DFT results

crystal	space group	system	functional	remark	result
monoclinic HfO2	P21/c, no. 14	(Nb_Hf–V_O) defect complex, oxygen site having 3 hafnium neighbours, mean distance 2.08 Å, excess of spin-up over spin-down worth 1 μB at charge +2 and 0 μB at charge +1	DD-r²SCAN	-	ΔQ in the one-dimensional configuration coordinate diagram (+2/+1) 3.59 amu^½ Å; ΔR_max between charge states +2 and +1 0.16 Å
beta-Si3N4	-	P_Si center, net magnetization 1 μB (q = -2), 0 μB (q = -3)	DFT-r2SCAN	it has rearranged away from the named sites; one charge is never the lowest (negative U)	ΔQ in the one-dimensional configuration coordinate diagram (-2/-3) 2.14 amu^½ Å; ΔR_max between charge states -2 and -3 0.27 Å
diamond cubic Si	-	(C_Si–H_i) defect complex, net magnetization 1 μB (q = 0), 0 μB (q = -1)	HISS	-	ΔQ in the one-dimensional configuration coordinate diagram (0/-1) 1.34 amu^½ Å; ΔR_max between charge states 0 and -1 0.17 Å
α-quartz SiO2	P3221, no. 154	Ag_i center, net magnetization 1 μB (q = +2), 0 μB (q = +1)	HISS	-	ΔQ in the one-dimensional configuration coordinate diagram (+2/+1) 2.66 amu^½ Å; ΔR_max between charge states +2 and +1 0.19 Å
4H-SiC	P63mc	Ti on Si's site next to a vacancy of C, on the hexagonal site of C and the quasi-cubic site of Si, net spin 1 μB at charge +1 and 0 μB at charge 0	HISS	the spin is unsure	ΔQ in the one-dimensional configuration coordinate diagram (+1/0) 1.51 amu^½ Å; ΔR_max between charge states +1 and 0 0.12 Å